Simulation summary

Task: estimate the PBE+U result for orthorhombic RbMgHBr$_{2}$ [Pmmm] (remark: doubtful).
Answer: effective mass of electrons 0.51 m_e

Task: estimate the DFT (PBE) result for monoclinic GaAlO$_{3}$ [Cm] (ε$_{biax}$ = -2% in the (010) plane).
Answer: effective mass of electrons 0.31 m_e

Task: estimate the rev-vdW-DF2 result for hexagonal BN ([11$\bar{2}$0]–[1$\bar{1}$00] shear strain: +1.5%).
Answer: effective mass of electrons 0.52 m_e

Q: What does PBEsol+D3(BJ) give for Ga5AlN6 [Cm] (+3% biaxial strain in the (100) plane)?
A: The effective mass of electrons is 0.16 m_e.

Task: estimate the DFT (PBEsol) result for matlockite-type SrFBr [P4/nmm].
Answer: effective mass of electrons 0.50 m_e

Task: estimate the DFT (r2SCAN) result for monoclinic In$_{2}$GaAlN$_{4}$ [Pm].
Answer: effective mass of electrons 0.14 m_e

Q: What does SCAN give for orthorhombic SiGe$_{9}$ [Imm2] (remark: doubtful)?
A: The effective mass of electrons is 0.12 m_e.

Q: What does DFT (r2SCAN) give for Sc2PbS4 [Pnma]?
A: The effective mass of electrons is 0.69 m_e.

Q: What does GFN1-xTB (tight binding) give for Mo4SSe7 [P3m1] (-2% biaxial strain in the (0001) plane)?
A: The effective mass of electrons is 0.87 m_e.

Task: estimate the DFT-LDA result for orthorhombic SnGeSe$_{2}$ [Pmc2$_{1}$] (ε$_{biax}$ = -0.5% in the (001) plane) (remark: doubtful).
Answer: effective mass of electrons 0.18 m_e

Task: estimate the DFT (PBE) result for GaAl6P7 [R3m] (on the lattice of GaAl6As7).
Answer: effective mass of electrons 0.14 m_e

Q: What does mBJ give for In2GaAl2N5 [R3m]?
A: The effective mass of electrons is 0.22 m_e.

Q: What does PBE+D3 give for rhombohedral CdCl$_{2}$ [R$\bar{3}$m] ((0001) plane strained biaxially by +3%, remaining dimensions unchanged)?
A: The effective mass of electrons is 0.39 m_e.

Q: What does DFT (PBE) give for ScAgTe2 [R3m]?
A: The effective mass of electrons is 0.58 m_e.

Task: estimate the MS2 result for a sheet of Bi2SeTe2.
Answer: effective mass of electrons 0.11 m_e

Q: What does DFT-LDA give for 4H-ZnS [P6$_{3}$mc] (ε$_{biax}$ = -0.8% in the (10$\bar{1}$0) plane)?
A: The effective mass of electrons is 0.17 m_e.
Experiment gives unstrained ZnS (phase not stated) an electron mass of 0.28 m_e (at Γ).